Calculated properties

* otherwise H-passivated Si(001)-2×1 surface, reaction Ge2H6(g) → GeH3* + GeH3* (dissociative adsorption) at neighbouring atoms of two dimers in one row (bare Si and bare Si), 2.36 nm² surface cell: transition-state theory on rev-vdW-DF2//r2SCAN+rVV10 (remark: r2SCAN+rVV10 missed its lab check on barriers; a lower path may exist) log10 of the rate constant in s⁻¹ from the adsorbed state at 800 °C 10.4, log10 of the rate constant in s⁻¹ from the adsorbed state at 1000 °C 10.6
* gas-phase reaction TiF2(OH)2 → TiF2(OH) + OH: ωB97M(2)//PBE0-D3(BJ) (remark: not checked against measurements) bond dissociation enthalpy, ΔH_298 442.1 kJ mol⁻¹